First-principles data

With MACE-MPA-0 (machine-learned potential), we obtain for Zn4CdS4Te (#160) a volume per atom of 23.2 Å³/atom. With PET-OMat-S (machine-learned potential), we obtain for GaIn2Sc2La (#139) a volume per atom of 24.0 Å³/atom. Calculations on Al3InAs2SbP (#6) with GGA-PBEsol yield a volume per atom of 24.9 Å³/atom. Calculations on CdCa2IBr5 (#8) (+2.4% axial strain in the [010] direction) with PET-OMAD-S+D3(BJ) (machine-learned potential) yield a volume per atom of 30.0 Å³/atom.